Simulation summary

With SOGGA, we obtain for a (11-20) film of PdSe2 (about 8 Å thick) a computed band gap Eg of 0.00 eV.